Computed values

| Formula | System | Method | Shortest Hf-Cl distance (center to ligand) [Å] | Longest Hf-Cl distance (center to ligand) [Å] | Hf-O distance [Å] | Smallest Cl-Hf-Cl angle [degrees] | Largest Cl-Hf-Cl angle [degrees] | Smallest Cl-Hf-O angle [degrees] |
|---|---|---|---|---|---|---|---|---|
| gaseous HfCl4(OH2) | name: aquatetrachlorohafnium | ωB97X-D3(BJ) | 2.328 | 2.363 | 2.352 | 98 | 123 | 78 |